K4S3Cl2 (Pmc21)
functional: r2SCAN+rVV10
mass density: 2.11 g/cm3
decomposition energy (negative if stable): 21 meV per atom
cohesive energy of the solid: 3.26 eV atom⁻¹